{"formula": "Zn₄Rh₅Si", "sg": "P4/mmm", "xc": "r²SCAN+D3(BJ)", "theoretical E_gap [eV]": 0.00}